[HSE06] GdTeF [#129]: electron effective mass = 0.34 m₀
[PBEsol] Na3LiSr2O4 [Cm], +2% biaxial strain in the (100) plane: static dielectric constant = 15
[LDA] RuNi2Ag [R-3m], on the lattice of CoNi2Ag (remark: doubtful): mean carrier speed at the Fermi energy = 3.207 10⁵ m/s
[r2SCAN] OsGe [P213], on the lattice of OsSi: calculated minimum direct energy gap = 0.531 eV